PBEsol predicts that Y3PTe2 (P-3m1) has a lowest optical phonon frequency at Γ (imaginary shown as negative) of 88.02 1/cm. r2SCAN gives the (001) surface plane of ZrTaO4 (P2_1/c) (film thickness 5.3 Å) an E_vac − E_F of 4.04 eV.